| crystal | symmetry | system | theory | result |
|---|---|---|---|---|
| Hf15SiO32 | #1 | gap: HSE06, wavelength: 589, thickness: 500 | an independent-particle absorption spectrum (r2SCAN, shifted to HSE06's gap) | calculated height of the onset of absorption above the band gap 0.14 eV; refractive index at 589 nm 2.08; birefringence at 589 nm 0.065 |
| MgV2O5 | Cmcm | gap: own, wavelength: 589, thickness: 500 | r2SCAN+U | calculated height of the onset of absorption above the band gap 0.17 eV; calculated Kane energy of the transition across the least direct gap 0.00 eV; refractive index at 589 nm 2.14; birefringence at 589 nm 0.245 |
| Ti2YO5 | #31 | gap: HSE06, wavelength: 589, thickness: 500 | an independent-particle absorption spectrum (r2SCAN+U, shifted to HSE06's gap) | calculated height of the onset of absorption above the band gap 0.37 eV; refractive index at 589 nm 2.49; birefringence at 589 nm 0.702 |
| InAsSe | #62 | gap: HSE06, wavelength: 589, thickness: 500 | an independent-particle absorption spectrum (r2SCAN, shifted to HSE06's gap) | calculated height of the onset of absorption above the band gap 0.07 eV; refractive index at 589 nm 3.30; birefringence at 589 nm 0.579 |
| Zn2CdO3 | #44 | gap: own, wavelength: 1390, thickness: 500 | r2SCAN+rVV10 | calculated height of the onset of absorption above the band gap 0.05 eV; calculated Kane energy of the transition across the least direct gap 4.20 eV; refractive index at 1390 nm 2.41; birefringence at 1390 nm 0.018 |
| La2O2Te | I4/mmm | gap: HSE06, wavelength: 589, thickness: 500 | an independent-particle absorption spectrum (r2SCAN, shifted to HSE06's gap) | calculated height of the onset of absorption above the band gap 0.29 eV; refractive index at 589 nm 2.61; birefringence at 589 nm 0.201 |
| TaTiO4 | #109 | gap: HSE06, wavelength: 589, thickness: 500 | an independent-particle absorption spectrum (r2SCAN+U, shifted to HSE06's gap) | calculated height of the onset of absorption above the band gap 0.36 eV; refractive index at 589 nm 2.37; birefringence at 589 nm 0.250 |
| GaMgF5 | #20 | gap: G0W0, wavelength: 157, thickness: 500 | an independent-particle absorption spectrum (r2SCAN, shifted to G0W0's gap) | calculated height of the onset of absorption above the band gap 0.12 eV; refractive index at 157 nm 1.45; birefringence at 157 nm 0.008 |